At the r2SCAN on r2SCAN+rVV10 geometries level, a surface Zr atom (bonded to 6 O and H, and to C of the adsorbate; 1.3 Å below the adsorbate-free surface's top heavy atom) beside intact adsorbed ZnEt2 on hydroxylated monoclinic ZrO2(-111), with 4.5 bridging OH per nm² (coverage 0.75 per nm²) (remark: a bond of the surface opens) shows a Bader charge on Zr in the ground state of 2.63 e and a q_Bader(Zr) with the core hole (hole charge included) of 2.61 e.